Calculated properties

1. Ga$_2$Ag$_2$ScSr in P$\bar{3}$m1, No. 164, +1.5% uniaxial strain along [0001]: r2SCAN near-Fermi-level density of states (DOS, window half-width ≈ 0.2 eV) 0.482 states/eV per atom, E$_{strained}$ − E$_{unstrained}$ 1.376 meV atom⁻¹, uniaxial stress σ (positive in tension) 1.286 GPa
2. Cu$_4$Ag$_5$ in I4/mmm, No. 139: PBEsol near-Fermi-level density of states (DOS, window half-width ≈ 0.2 eV) 0.299 states/eV per atom
3. SnNi$_7$ in Fm$\bar{3}$m, No. 225, at 4.5 GPa: PBEsol near-Fermi-level density of states (DOS, window half-width ≈ 0.2 eV) 1.401 states/eV per atom, spin polarization near the Fermi level -57.65 %, maximum atom-resolved spin moment 0.520 μ_B
4. PtMn$_3$Fe$_2$ in P$\bar{3}$m1, No. 164, -2.4% biaxial strain in the (0001) plane: PBEsol near-Fermi-level density of states (DOS, window half-width ≈ 0.2 eV) 0.847 states/eV per atom, spin polarization near the Fermi level 69.57 %, maximum atom-resolved spin moment 2.530 μ_B, half-trace of the in-plane stress tensor (compression negative) -12.37 GPa
5. Al$_2$AgS$_4$ in P$\bar{4}$2m, No. 111: PBEsol near-Fermi-level density of states (DOS, window half-width ≈ 0.2 eV) 0.562 states/eV per atom, G$_{VRH}$ 15.65 GPa, Young's modulus (Voigt–Reuss–Hill average) 42.01 GPa, elastic tensor component C$_{11}$ 61.66 GPa, elastic tensor component C$_{12}$ 50.38 GPa, elastic tensor component C$_{13}$ 29.38 GPa
6. SmAgSe$_2$ in R$\bar{3}$m, No. 166, on the lattice of NaSmSe2: r2SCAN (remark: doubtful: the cells may be in different spin or electronic states, so their differences needn't come from the stated change) near-Fermi-level density of states (DOS, window half-width ≈ 0.2 eV) 1.476 states/eV per atom, average Fermi velocity 0.951 10⁵ m/s, spin polarization near the Fermi level 79.02 %
7. Mn$_2$BaNP in Cmcm, No. 63: r2SCAN-L (remark: not the ground state) near-Fermi-level density of states (DOS, window half-width ≈ 0.2 eV) 0.682 states/eV per atom, spin polarization near the Fermi level -6.26 %, maximum atom-resolved spin moment 1.962 μ_B
8. B2 NiMn in Pm-3m, +1% biaxial strain in the (001) plane: OFR2 near-Fermi-level density of states (DOS, window half-width ≈ 0.2 eV) 0.659 states/eV per atom, average Fermi velocity 3.516 10⁵ m/s, spin polarization near the Fermi level -55.78 %, maximum atom-resolved spin moment 3.613 μ_B, E$_{strained}$ − E$_{unstrained}$ -1.664 meV atom⁻¹, half-trace of the in-plane stress tensor (compression negative) -0.180 GPa